At the PBEsol with the coupling to phonons level, hexagonal BaPd (P6_3/mmc, #194) shows a Sommerfeld constant γ of 1.15 mJ/(mol K²). At the r²SCAN+rVV10 level, cubic CsMg2InF6 (Fm-3m, #225) shows a formation enthalpy of -3.2 eV per atom. According to r²SCAN, KPt3(CN)7 (C2221) has a density ρ of 3.96 g/cm³, an energy above the convex hull of competing phases of 148 meV atom⁻¹ and an E_coh of 5.76 eV per atom. According to r²SCAN, cubic KLiBaZnF6 (F-43m, #216) has a formation enthalpy of -3.3 eV per atom. At the HSE06 level, trigonal LiCaAlN2 (P3m1, #156) shows a theoretical E_gap of 3.2 eV. According to r²SCAN+rVV10, tetragonal Tl6SeCl4 (P4/mnc, #128) has a formation enthalpy of -1.0 eV per atom. According to r²SCAN+rVV10, from the optical spectrum, hexagonal ThCuSi (P6_3/mmc, #194) has a plasma frequency of the Drude term of 3.29 eV. According to linear response in PBEsol, pyrite-type palladium diarsenide has an EPC constant λ of 0.11.